First-principles data

rhombohedral Pt2TiZrSi2 (R3m, rhombohedral), neutral Pt vacancy defect (Vac_Pt) (next to 4 Si, 1 Ti and 3 Zr), 24-atom simulation cell, with respect to the elemental phases by rSCAN (remark: doubtful: it includes the strain energy of another functional's geometry) → defect formation energy 2.77 eV
orthorhombic Ge2Si3C3 (Amm2, orthorhombic), neutral C vacancy defect (Vac_C) (site 2 of 2), 32-atom simulation cell, with respect to the elemental phases by DFT-LDA (remark: doubtful: it includes the strain energy of another functional's geometry) → defect formation energy 1.00 eV
monoclinic Ga5As2Sb3 (Cm, monoclinic), neutral Ga vacancy defect (Vac_Ga) (site 2 of 5), 30-atom simulation cell, with respect to the elemental phases by DFT (PBEsol) (remark: doubtful: it relaxed to a cell whose proportions differ from the given one's by over 8%) → defect formation energy 2.56 eV
TaRhCu2 (I-4m2), neutral Rh-on-Cu antisite (site 1 of 2), 36-atom cell, from the pure elements by HSE06 hybrid DFT (remark: doubtful: it includes the strain energy of another functional's geometry) → defect formation energy -1.52 eV